First-principles data

An F atom (in BF2; bonded to B) of reacted BF3 (split into BF2 (on N and Si) and F (on Si)) on pristine (0001) facet of β-phase Si3N4 (coverage 0.67 per nm²) was studied in r²SCAN+rVV10 (remark: the surface is metastable, as it has a lower form; other products may be lower), where its bond length F-B equals 1.30 Å and its height above the adsorbate-free surface's top heavy atom equals 2.2 Å.